{"compound": "TiVRu4Ni2", "space_group": "No. 65", "method": "vdW-DF2", "remark": "doubtful: it includes the strain energy of another functional's geometry", "mixing energy relative to VRu2Ni and TiRu2Ni in the P4/mmm structure [meV per atom]": -2.150}